Crystal, Space group, Method, Result
BaNiSn₂, "R3̄m, #166", LDA, volume 25.4 Å³/atom
NbTi₂C₂, "R3̄m, #166", r2SCAN, density 5.677 g/cm³; mean distance to the nearest neighbour 2.129 Å; lattice constant a 3.113 Å; lattice constant c 22.23 Å; mean distance from the Ti site to its 3 nearest neighbours 2.099 Å